{"compound": "Mg2C", "space_group": "No. 225", "system": "interstitial cobalt (Co_{i})", "method": "the study of a defect (r²SCAN, against HSE06's band edges)", "mid-gap defect formation energy in the most favourable chemical-potential limit [eV]": 2.48, "interstitial E_f at EF = Eg/2 (elemental chemical potential) [eV]": 2.48}
{"compound": "NbSe2Cl2", "space_group": "No. 2", "system": "yttrium substitutional on niobium (Y_{Nb})", "method": "the study of a defect (r²SCAN+rVV10, against HSE06's band edges)", "mid-gap defect formation energy in the most favourable chemical-potential limit [eV]": 1.28}
{"compound": "Bi2O2S", "space_group": "No. 58", "system": "interstitial phosphorus (P_{i})", "method": "the study of a defect (r²SCAN, against HSE06's band edges)", "mid-gap defect formation energy in the most favourable chemical-potential limit [eV]": 1.86, "interstitial E_f at EF = Eg/2 (elemental chemical potential) [eV]": -1.70}
{"compound": "β-BiNbO4", "system": "interstitial ruthenium (Ru_{i})", "method": "the study of a defect (r²SCAN, against HSE06's band edges)", "mid-gap defect formation energy in the most favourable chemical-potential limit [eV]": 2.13, "formation energy of interstitial Ru at mid-gap, referenced to elemental Ru [eV]": 2.13}
{"compound": "Ca3Si2O7", "space_group": "P21/c", "system": "interstitial Ag", "method": "the study of a defect (r²SCAN, against HSE06's band edges)", "mid-gap defect formation energy in the most favourable chemical-potential limit [eV]": 2.22, "interstitial E_f at EF = Eg/2 (elemental chemical potential) [eV]": 2.22}
{"compound": "russellite Bi2WO6", "system": "cobalt substitutional on bismuth (Co_{Bi})", "method": "the study of a defect (r²SCAN, against HSE06's band edges)", "mid-gap defect formation energy in the most favourable chemical-potential limit [eV]": 1.87}
{"compound": "6H-SiC", "system": "scandium substitutional on silicon (Sc_{Si})", "method": "the study of a defect (r²SCAN, against HSE06's band edges)", "mid-gap defect formation energy in the most favourable chemical-potential limit [eV]": 2.82}
{"compound": "Mg2HgSe3", "space_group": "No. 9", "system": "germanium substitutional on selenium (Ge_{Se})", "method": "the study of a defect (r²SCAN+rVV10, against HSE06's band edges)", "mid-gap defect formation energy in the most favourable chemical-potential limit [eV]": 2.83}
{"compound": "rhombohedral BiAlO3", "space_group": "No. 161", "system": "interstitial palladium (Pd_{i})", "method": "the study of a defect (r²SCAN, against HSE06's band edges)", "mid-gap defect formation energy in the most favourable chemical-potential limit [eV]": 3.64, "interstitial E_f at EF = Eg/2 (elemental chemical potential) [eV]": 3.64}
{"compound": "Ca2Ge7O16", "space_group": "P-4b2", "system": "interstitial Si", "method": "the study of a defect (r²SCAN, against HSE06's band edges)", "mid-gap defect formation energy in the most favourable chemical-potential limit [eV]": 2.29, "interstitial E_f at EF = Eg/2 (elemental chemical potential) [eV]": -1.37}
{"compound": "Ag3InGa2Se6", "space_group": "I-4", "system": "interstitial Mg", "method": "the study of a defect (r²SCAN+rVV10, against HSE06's band edges)", "mid-gap defect formation energy in the most favourable chemical-potential limit [eV]": 1.75, "interstitial E_f at EF = Eg/2 (elemental chemical potential) [eV]": -0.66}
{"compound": "SiSeS", "space_group": "P21/c", "system": "Cl on Se's site", "method": "the study of a defect (r²SCAN+rVV10, against HSE06's band edges)", "mid-gap defect formation energy in the most favourable chemical-potential limit [eV]": 1.69}
{"compound": "Bi3NbO7", "space_group": "No. 20", "system": "lead substitutional on bismuth (Pb_{Bi})", "method": "the study of a defect (r²SCAN, against HSE06's band edges)", "mid-gap defect formation energy in the most favourable chemical-potential limit [eV]": -0.08}
{"compound": "Al2HfO5", "space_group": "No. 63", "system": "interstitial phosphorus (P_{i})", "method": "the study of a defect (r²SCAN, against HSE06's band edges)", "mid-gap defect formation energy in the most favourable chemical-potential limit [eV]": 0.87, "interstitial E_f at EF = Eg/2 (elemental chemical potential) [eV]": 0.87}
{"compound": "Cu3PSe2S2", "space_group": "No. 31", "system": "arsenic substitutional on selenium (As_{Se})", "method": "the study of a defect (r²SCAN, against HSE06's band edges)", "mid-gap defect formation energy in the most favourable chemical-potential limit [eV]": 0.67}
{"compound": "ScGa3N4", "space_group": "Cm", "system": "interstitial Ni", "method": "the study of a defect (r²SCAN, against HSE06's band edges)", "mid-gap defect formation energy in the most favourable chemical-potential limit [eV]": 3.49, "interstitial E_f at EF = Eg/2 (elemental chemical potential) [eV]": 2.84}
{"compound": "TeSe", "space_group": "P1", "system": "interstitial Ni", "method": "the study of a defect (r²SCAN+rVV10, against HSE06's band edges)", "mid-gap defect formation energy in the most favourable chemical-potential limit [eV]": 1.57, "interstitial E_f at EF = Eg/2 (elemental chemical potential) [eV]": 0.55}
{"compound": "Cd3ZnTe4", "space_group": "I-42m", "system": "Bi on Te's site", "method": "the study of a defect (r²SCAN+rVV10, against HSE06's band edges, with one trapped carrier's self-interaction removed)", "mid-gap defect formation energy in the most favourable chemical-potential limit [eV]": 0.95, "defect formation energy E_f (most stable site, EF at mid-gap, growth conditions favoring the defect) [eV]": 0.95}
{"compound": "calciotantite (CaTa4O11)", "system": "interstitial fluorine (F_{i})", "method": "the study of a defect (r²SCAN, against HSE06's band edges, with one trapped carrier's self-interaction removed)", "mid-gap defect formation energy in the most favourable chemical-potential limit [eV]": 1.66, "interstitial E_f at EF = Eg/2 (elemental chemical potential) [eV]": -1.19}
{"compound": "B3 BeS", "system": "thallium substitutional on beryllium (Tl_{Be})", "method": "the study of a defect (r²SCAN, against HSE06's band edges)", "mid-gap defect formation energy in the most favourable chemical-potential limit [eV]": 2.06}
{"compound": "ordered Al2CSe0.5S0.5", "space_group": "No. 82", "system": "magnesium substitutional on aluminum (Mg_{Al})", "method": "the study of a defect (r²SCAN, against HSE06's band edges)", "mid-gap defect formation energy in the most favourable chemical-potential limit [eV]": 2.61}
{"compound": "MgSiO3", "space_group": "No. 60", "system": "interstitial nitrogen (N_{i})", "method": "the study of a defect (r²SCAN, against HSE06's band edges)", "mid-gap defect formation energy in the most favourable chemical-potential limit [eV]": 5.85, "interstitial E_f at EF = Eg/2 (elemental chemical potential) [eV]": 4.82}
{"compound": "wurtzite InAs", "space_group": "No. 186", "system": "interstitial oxygen (O_{i})", "method": "the study of a defect (r²SCAN+rVV10, against HSE06's band edges)", "mid-gap defect formation energy in the most favourable chemical-potential limit [eV]": 1.88, "interstitial E_f at EF = Eg/2 (elemental chemical potential) [eV]": -0.83}
{"compound": "LaP7", "space_group": "No. 14", "system": "tin substitutional on phosphorus (Sn_{P})", "method": "the study of a defect (r²SCAN, against HSE06's band edges)", "mid-gap defect formation energy in the most favourable chemical-potential limit [eV]": 0.96}
{"compound": "Ag2CdSnSe2S2", "space_group": "C2", "system": "interstitial H", "method": "the study of a defect (r²SCAN+rVV10, against HSE06's band edges)", "mid-gap defect formation energy in the most favourable chemical-potential limit [eV]": 1.03}
{"compound": "Nb9VO25", "space_group": "No. 82", "system": "ruthenium substitutional on vanadium (Ru_{V})", "method": "the study of a defect (r²SCAN, against HSE06's band edges)", "mid-gap defect formation energy in the most favourable chemical-potential limit [eV]": 0.89}
{"compound": "GeAsSe", "space_group": "No. 52", "system": "interstitial hydrogen (H_{i})", "method": "the study of a defect (r²SCAN+rVV10, against HSE06's band edges)", "mid-gap defect formation energy in the most favourable chemical-potential limit [eV]": 1.38}
{"compound": "Y3InO6", "space_group": "No. 148", "system": "interstitial sulfur (S_{i})", "method": "the study of a defect (r²SCAN, against HSE06's band edges)", "mid-gap defect formation energy in the most favourable chemical-potential limit [eV]": 3.01, "interstitial E_f at EF = Eg/2 (elemental chemical potential) [eV]": 2.55}
{"compound": "ordered BeSiAs0.5P1.5", "space_group": "No. 5", "system": "interstitial oxygen (O_{i})", "method": "the study of a defect (r²SCAN, against HSE06's band edges)", "mid-gap defect formation energy in the most favourable chemical-potential limit [eV]": 3.15, "interstitial E_f at EF = Eg/2 (elemental chemical potential) [eV]": -1.96}
{"compound": "Ba2Cu2S3", "space_group": "C2/m", "system": "interstitial N", "method": "the study of a defect (r²SCAN+rVV10, against HSE06's band edges)", "mid-gap defect formation energy in the most favourable chemical-potential limit [eV]": 3.20, "interstitial E_f at EF = Eg/2 (elemental chemical potential) [eV]": 2.17}
{"compound": "Sr4HfO6", "space_group": "No. 167", "system": "interstitial copper (Cu_{i})", "method": "the study of a defect (r²SCAN, against HSE06's band edges)", "mid-gap defect formation energy in the most favourable chemical-potential limit [eV]": 2.38, "interstitial E_f at EF = Eg/2 (elemental chemical potential) [eV]": 2.38}
{"compound": "Zn2Ti3O8", "space_group": "No. 186", "system": "indium substitutional on titanium (In_{Ti})", "method": "the study of a defect (r²SCAN, against HSE06's band edges, with one trapped carrier's self-interaction removed)", "mid-gap defect formation energy in the most favourable chemical-potential limit [eV]": 1.09}